First-principles data

* Cs1 F2 N2 Re1 (#15), ε_[100] = +2%, uniaxial: PET-OMat-S+D3(BJ) (machine-learned potential) E(ε) − E(0) 0.746 meV per atom, uniaxial stress σ (positive in tension) 0.692 GPa
* Ruddlesden–Popper Sr₃V₂O₇, ε_[001] = -1%, uniaxial: PET-OMAD-S (machine-learned potential) E(ε) − E(0) 0.797 meV per atom, uniaxial stress σ (positive in tension) -2.150 GPa
* As2 In4 P1 Sb1 (#38), ε_[010] = -1.6%, uniaxial: PBE E(ε) − E(0) 1.651 meV per atom, uniaxial stress σ (positive in tension) -1.087 GPa
* O6 Pb2 Ti1 Zr1 (#38), (001)-plane biaxial strain: -2.25%, cell clamped out of plane: PBE E(ε) − E(0) 13.23 meV per atom, average in-plane normal stress (+ tensile, − compressive) -6.718 GPa
* InGa3Te4 (P3m1), -2% uniaxial strain along [1-100]: MACE-MPA-0+D3(BJ) (machine-learned potential) E(ε) − E(0) 2.146 meV per atom, uniaxial stress σ (positive in tension) -1.130 GPa
* Au1 Cs1 Se1 (#63), ε_[100] = +2.4%, uniaxial: r²SCAN+D3(BJ) E(ε) − E(0) 2.300 meV per atom, uniaxial stress σ (positive in tension) 0.879 GPa
* ZrBr4 (P2/c), +3% biaxial strain in the (001) plane, other dimensions held: PET-OMat-S+D3(BJ) (machine-learned potential) E(ε) − E(0) 3.649 meV per atom, average in-plane normal stress (+ tensile, − compressive) 0.518 GPa
* Nb3AsP2 (C2), -1.6% biaxial strain in the (001) plane: PBEsol E(ε) − E(0) 12.61 meV per atom, average in-plane normal stress (+ tensile, − compressive) -7.707 GPa